Computed values

Task: estimate the r²SCAN result for Cu4Te3Se in Pmm2.
Answer: crystal density 6.47 g cm⁻³, formation energy ΔE_cp relative to the most competing phases 34 meV per atom, cohesive energy (E_coh) 3.20 eV atom⁻¹ and total DOS at the Fermi energy 0.39 per eV per atom

Task: estimate the vdW-DF3-opt2 result for MgCdTe2 in P-4m2.
Answer: crystal density 4.74 g cm⁻³ and formation energy ΔE_cp relative to the most competing phases 2 meV per atom

Q: What does r²SCAN give for HfZr2N in Cmc21, no. 36?
A: The crystal density is 8.70 g cm⁻³, the formation energy ΔE_cp relative to the most competing phases is 16 meV per atom, the cohesive energy (E_coh) is 6.68 eV atom⁻¹ and the total DOS at the Fermi energy is 0.60 per eV per atom.

Q: What does r2SCAN+rVV10 give for La6MoO12 in R-3, no. 148?
A: The crystal density is 6.19 g cm⁻³, the formation energy ΔE_cp relative to the most competing phases is 11 meV per atom and the cohesive energy (E_coh) is 6.93 eV atom⁻¹.

Task: estimate the r2SCAN+U result for Sr16Sc7TiW8O48 in P-1, no. 2.
Answer: crystal density 6.43 g cm⁻³ and formation energy ΔE_cp relative to the most competing phases 6 meV per atom

Task: estimate the r²SCAN result for ordered Mo2Ga0.5Al0.5C in P-6m2, no. 187.
Answer: crystal density 7.92 g cm⁻³, formation energy ΔE_cp relative to the most competing phases 58 meV per atom, cohesive energy (E_coh) 5.67 eV atom⁻¹ and total DOS at the Fermi energy 0.54 per eV per atom

Task: estimate the r²SCAN result for TiPtGa in P63/mmc, no. 194.
Answer: crystal density 11.32 g cm⁻³, formation energy ΔE_cp relative to the most competing phases 17 meV per atom, cohesive energy (E_coh) 5.29 eV atom⁻¹ and total DOS at the Fermi energy 0.43 per eV per atom

Task: estimate the r²SCAN result for Ba7Ga32SnO56 in C2, no. 5.
Answer: crystal density 4.89 g cm⁻³, formation energy ΔE_cp relative to the most competing phases 36 meV per atom and cohesive energy (E_coh) 5.02 eV atom⁻¹

Q: What does optB88-vdW give for BaTe2 in I4/mcm, no. 140?
A: The crystal density is 5.58 g cm⁻³ and the formation energy ΔE_cp relative to the most competing phases is -3 meV per atom.

Q: What does r²SCAN give for WIr2 in Cmcm, no. 63?
A: The crystal density is 21.53 g cm⁻³, the formation energy ΔE_cp relative to the most competing phases is 23 meV per atom, the cohesive energy (E_coh) is 7.75 eV atom⁻¹ and the total DOS at the Fermi energy is 0.59 per eV per atom.

Task: estimate the r²SCAN result for CaCu2SnSe4 in I-4, no. 82.
Answer: crystal density 4.83 g cm⁻³, formation energy ΔE_cp relative to the most competing phases 126 meV per atom and cohesive energy (E_coh) 3.63 eV atom⁻¹

Q: What does r²SCAN give for Sc6MgIr5 in Immm, no. 71?
A: The crystal density is 10.14 g cm⁻³, the formation energy ΔE_cp relative to the most competing phases is 15 meV per atom and the cohesive energy (E_coh) is 6.09 eV atom⁻¹.

Q: What does PBE0 give for ordered Ba0.75Sr0.25La2F8 in P1, no. 1?
A: The crystal density is 5.72 g cm⁻³ and the formation energy ΔE_cp relative to the most competing phases is 19 meV per atom.

Task: estimate the r²SCAN result for VCrCo6 in P-6m2, no. 187.
Answer: crystal density 8.65 g cm⁻³, formation energy ΔE_cp relative to the most competing phases 95 meV per atom, cohesive energy (E_coh) 4.51 eV atom⁻¹ and total DOS at the Fermi energy 0.75 per eV per atom

Q: What does r2SCAN+U give for Mn2O(PO4) in C2/c?
A: The crystal density is 3.97 g cm⁻³ and the formation energy ΔE_cp relative to the most competing phases is 21 meV per atom.

Task: estimate the r2SCAN+rVV10 result for Ba2GeAs2 in P21/c, no. 14.
Answer: crystal density 5.29 g cm⁻³, formation energy ΔE_cp relative to the most competing phases -22 meV per atom and cohesive energy (E_coh) 4.03 eV atom⁻¹

Q: What does r²SCAN give for TiFeGe in P-62m, no. 189?
A: The crystal density is 6.93 g cm⁻³, the formation energy ΔE_cp relative to the most competing phases is 17 meV per atom, the cohesive energy (E_coh) is 4.91 eV atom⁻¹ and the total DOS at the Fermi energy is 0.51 per eV per atom.

Task: estimate the r²SCAN result for Nb4SiC3 MAX phase.
Answer: crystal density 7.19 g cm⁻³, formation energy ΔE_cp relative to the most competing phases 57 meV per atom, cohesive energy (E_coh) 7.27 eV atom⁻¹ and total DOS at the Fermi energy 0.45 per eV per atom

Task: estimate the r²SCAN result for CaAg3In2 in C2/m, no. 12.
Answer: crystal density 7.47 g cm⁻³, formation energy ΔE_cp relative to the most competing phases 34 meV per atom, cohesive energy (E_coh) 2.84 eV atom⁻¹ and total DOS at the Fermi energy 0.35 per eV per atom

Task: estimate the rev-vdW-DF2 result for ordered Sb2Te1.5Se1.5 in R3m, no. 160.
Answer: crystal density 6.16 g cm⁻³ and formation energy ΔE_cp relative to the most competing phases 0 meV per atom

Q: What does r²SCAN give for YZrNi2 in P21/m, no. 11?
A: The crystal density is 6.78 g cm⁻³, the formation energy ΔE_cp relative to the most competing phases is 7 meV per atom, the cohesive energy (E_coh) is 5.19 eV atom⁻¹ and the total DOS at the Fermi energy is 0.68 per eV per atom.

Q: What does PBEsol give for Ti2InN in P63/mmc?
A: The crystal density is 6.65 g cm⁻³, the formation energy ΔE_cp relative to the most competing phases is -68 meV per atom and the total DOS at the Fermi energy is 0.58 per eV per atom.
In the lab, Ti2InN (P63/mmc) shows a density of 6.54 g/cm³ (theoretical density from lattice parameters).

Task: estimate the r2SCAN+D4 result for ikunolite (Bi4S3) in R-3m.
Answer: crystal density 7.66 g cm⁻³, formation energy ΔE_cp relative to the most competing phases 41 meV per atom and total DOS at the Fermi energy 0.12 per eV per atom
When it is measured, the density is 7.97 g/cm³ (ikunolite).

Q: What does r2SCAN-L give for Ta3S2 in Aem2?
A: The crystal density is 10.92 g cm⁻³ and the total DOS at the Fermi energy is 0.07 per eV per atom.